Simulation summary

Calculations on La₂CoNiO₆ (R3̄) ([112̄0]–[11̄00] shear strain: +3.6%) with MACE-MPA-0 (machine-learned potential) (remark: without LO-TO splitting) yield a highest zone-center phonon frequency of 398 cm⁻¹.
With PET-MAD-S 1.6 (machine-learned potential), we obtain for In₄GeBi₂S (I4̄2m) a bulk modulus of 42 GPa.
Calculations on Hg₂Zn₃S₃Se₂ (R3m) with PET-MAD-S 1.6 (machine-learned potential) yield a lowest optical phonon at the zone centre (negative if imaginary) of 17.69 cm⁻¹.
With DFT-HSE06, we obtain for GeSi2 (I41/amd) (+2.4% biaxial strain in the (001) plane, other dimensions held) a calculated band gap of 0.88 eV.
With B1WC, we obtain for SiSSe (Ima2) ((010) biaxial strain, ε = +2%) a calculated band gap of 3.58 eV.
Calculations on Co3InN (Pm-3m) with SOGGA yield a volume of 10.8 Å³ per atom.
Calculations on Ba2MgSbO6 (Fm-3m) with vdW-DF2 yield a volume of 14.8 Å³ per atom.
Calculations on Ni3InSn2 (P6/mmm) (-1.5% biaxial strain in the (0001) plane) with DFT-HSE06 yield a volume of 16.6 Å³ per atom.